Calculations on P-3m1 HfS2(0001) on R-3m Sb2Te2Se(0001) with r²SCAN+rVV10 yield an interfacial work of separation of 0.250 J/m², a closest atomic contact across the interface of 3.57 Å and an interfacial dipole energy of 0.394 eV.